Pd2TeSe2 (P21/m) by r2SCAN → computed band gap with spin-orbit coupling 0.00 eV
Ta-V-Mo compound Ta2V3Mo3 (Immm) by r2SCAN → computed band gap with spin-orbit coupling 0.00 eV
La3YSb4 (lanthanum yttrium antimonide) (Cmmm) by r2SCAN+rVV10 → computed band gap with spin-orbit coupling 0.00 eV
Nb4AuSiC2 (P-6m2) by r2SCAN → computed band gap with spin-orbit coupling 0.00 eV
Ta-Ni-Pd compound TaNi3Pd2 (Cmmm) by r2SCAN → computed band gap with spin-orbit coupling 0.00 eV
Ag-Sn compound Ag3Sn (P-6m2) by r2SCAN → computed band gap with spin-orbit coupling 0.00 eV; vs observed: Ag3Sn (Pmmn): band gap = 0 eV (a metal, no gap)
BiTeSe4 (P2/m) by r2SCAN+rVV10 → computed band gap with spin-orbit coupling 0.00 eV
Ca4Au2Ge (calcium gold germanide) (R-3m) by r2SCAN → computed band gap with spin-orbit coupling 0.00 eV
AuZn13 (C2/m) by r2SCAN → computed band gap with spin-orbit coupling 0.00 eV
Ta-W compound TaW3 (P2/m) by r2SCAN → computed band gap with spin-orbit coupling 0.00 eV
Sr-Rh-Sn compound SrRhSn2 (Cmcm) by r2SCAN → computed band gap with spin-orbit coupling 0.00 eV
W-Co-Al compound WCo3Al2 (P4/mmm) by r2SCAN → computed band gap with spin-orbit coupling 0.00 eV
Ti-Cu-Sn compound TiCuSn2 (P4/nmm) by r2SCAN → computed band gap with spin-orbit coupling 0.00 eV
Hf3TiSn2C2 (hafnium titanium tin carbide) (P3m1) by r2SCAN → computed band gap with spin-orbit coupling 0.00 eV
La2ScIr4Sb3 (lanthanum scandium iridium antimonide) (P-4m2) by r2SCAN → computed band gap with spin-orbit coupling 0.00 eV
Zr8Sn (I4/mmm) by r2SCAN → computed band gap with spin-orbit coupling 0.00 eV
ScHf3Zr6 (C2/m) by r2SCAN → computed band gap with spin-orbit coupling 0.00 eV
La-Au-Sn compound La8AuSn2 (C2/m) by r2SCAN → computed band gap with spin-orbit coupling 0.00 eV
Ce5CmN6 (C2/m) by r2SCAN → computed band gap with spin-orbit coupling 0.00 eV
Sr-Ag-Sn compound Sr3Ag3Sn8 (C2/m) by r2SCAN → computed band gap with spin-orbit coupling 0.00 eV
AuSnAs2 (gold tin arsenide) (C2/m) by r2SCAN → computed band gap with spin-orbit coupling 0.00 eV
PtCu2Sn4 (R-3m) by r2SCAN → computed band gap with spin-orbit coupling 0.00 eV
Rb2HgPtBr6 (Fm-3m) by HSE06 → computed band gap with spin-orbit coupling 0.00 eV
Ge3SbSe6 (P21/m) by r2SCAN+rVV10 → computed band gap with spin-orbit coupling 0.00 eV